Simulation summary

crystal, case, functional, remark, result
the reaction Ru(CH2CHCHCH)(PhEt)* → Ru(PhEt)* + CH2CHCHCH* on Ru(10-11), PhEt: ethylbenzene, harmonic transition-state theory on optB88-vdW//rev-vdW-DF2, "the same calculation in rev-vdW-DF2 missed its lab check on barriers; the saddle has no imaginary mode on a rigid slab; the barrier may be too low, as DFT didn't follow the whole path", "log10 of the forward rate constant in s⁻¹ (200 °C) 9.4; log10 of the forward rate constant in s⁻¹ (300 °C) 10.1; log10 of the forward rate constant in s⁻¹ (400 °C) 10.5; log10 of the backward rate constant in s⁻¹ (300 °C, per site at unit coverages) 6.2"
the reaction SiH2Cl2* → SiH2Cl* + Cl* on Mo(321), -, harmonic transition-state theory on RPBE//rev-vdW-DF2, it probably has a faster way to split; the saddle is mainly another motion than the bond's breaking; further bonds break past the saddle, "log10 of the forward rate constant in s⁻¹ (200 °C) 11.4; log10 of the forward rate constant in s⁻¹ (300 °C) 11.7; log10 of the forward rate constant in s⁻¹ (400 °C) 11.8; log10 of the backward rate constant in s⁻¹ (300 °C, per site at unit coverages) -18.0; log10 of the reaction probability per collision from the gas (300 °C) -5.4"